DFT results

double perovskite BYNO (+2% biaxial strain in the (111) plane) was studied in rev-vdW-DF2, where its energy relative to the unstrained cell equals 9.834 meV/atom and its mean in-plane stress, positive in tension equals 5.016 GPa.

trigonal Mo1 Se4 Sn1 (P-3m1, No. 164) was studied in PBE+D3(BJ), where its volume equals 22.1 Å³ per atom.

Within hybrid DFT (HSE06), CoHfF6 (Fm-3m) is found to have a net magnetic moment of 0.38 μB per atom.

Within HSE06@PBE, wurtzite GaN (P63mc) (+2% uniaxial strain along [0001]) is found to have a computed band gap of 3.01 eV. In experiments on unstrained GaN (P63mc), the band gap is 3.36 eV (bulk).

Within DFT (r2SCAN), fluorite-type nickel disilicide (-0.8% biaxial strain in the (110) plane) is found to have a density of states within about 0.2 eV of the Fermi level of 0.265 states/eV per atom and a mean Fermi velocity of 6.576 10⁵ m/s.

Within HSE06@PBE, α-quartz silica (+2.4% uniaxial strain along [0001], other dimensions held) is found to have a computed band gap of 7.61 eV. As measured, unstrained SiO2 (quartz, P3121) has a band gap of 9.0 eV (approximate).

orthorhombic ordered W₀.₂₅Mo₀.₇₅Te₂ (Pmm2, No. 25) (+3% shear strain between [010] and [001]) was studied in rSCAN, where its computed smallest direct gap equals 0.914 eV.

Within DFT (r2SCAN), tetragonal K2 Nb1 O6 Ta1 (P4/mmm, No. 123) is found to have a computed band gap of 2.14 eV. In the lab, KTa0.5Nb0.5O3 (alloy) shows a band gap of 3.6 eV.